V2C in P-3m1 by TPSS => N(E) within ~0.2 eV of E_F 0.476 states/eV per atom
hexagonal Mo₃Pt₂ intermetallic in P6₃/mmc, no. 194 by HSE => theoretical E_gap 0.0 eV
Zr2AlB in R-3m by HISS => theoretical E_gap 0.0 eV
HgCdZnSe3 in Imm2 by GGA-PBEsol => ρ 6.447 g/cm³, average distance from each atom to its closest neighbor 2.551 Å, lattice parameter along the a axis 4.193 Å, length of lattice vector b 4.199 Å, lattice constant c 18.00 Å, average distance from the Hg site to its 4 nearest neighbors 2.647 Å